First-principles data

Compound; Space group; Case; Functional; Remark; Result
Mo1 O2 Si1; P3m1; pressure: 2 GPa; optB88-vdW; -; "density of electronic states g(E) within roughly 0.2 eV on either side of the Fermi level 0.309 states/eV per atom; Fermi velocity averaged over the Fermi surface 5.658 10⁵ m/s"
Nb5Te4 (niobium telluride); I4/m; uniaxial ε_[001] = +3%, ε⊥ = 0; MS-B86bl; doubtful: the average over energy may be far from the value at the Fermi level itself, and can even change the other way; density of electronic states g(E) within roughly 0.2 eV on either side of the Fermi level 0.621 states/eV per atom